formula & system & theory & remark & orders of magnitude by which uptake on Cu(111) is faster than on SiOCH at 150 °C & orders of magnitude by which uptake on Cu(111) is faster than on SiOCH at 250 °C & orders of magnitude by which uptake on Cu(111) is faster than on SiOCH at 350 °C \\
\hline
clean Cu(111) vs. SiOCH modelled as methylated a-SiO2 with 2.8 Si-CH3/nm² and 1.4 OH/nm² & initial uptake of bis(cyclopentadienyl)ruthenium after the inhibitor aniline (100 Pa; a layer with a one-molecule gap in each cell wherever it stays), precursor partial pressure 10 Pa & transition-state theory on optB88-vdW//r2SCAN+rVV10 (no better than guessing on published processes) & r2SCAN+rVV10 missed its lab check on sticking probabilities; first steps on ideal surfaces, not a film's selectivity; one patch of a glass that a learned potential made; the slab may have a lower form; this approach missed its lab check on selectivity; uptake on Cu(111) is rough; uptake on SiOCH is rough & 11.2 & 8.3 & 6.5 \\